First-principles data

Formula  Symmetry  System  Method  Calculated E_gap [eV]  experiment
Mg1 S4 Y2  P-6m2, #187  on the lattice of MgY2Se4  MS2  2.28  unstrained Mg1 S4 Y2 (phase not stated): band gap = 2.38 eV (monoclinic)
Na1 Pb3  P4/mmm, #123  -0.75% biaxial strain in the (110) plane  WC  0.00  unstrained Na1 Pb3 (cubic, Pm-3m): band gap = 0 eV (a metal, no gap)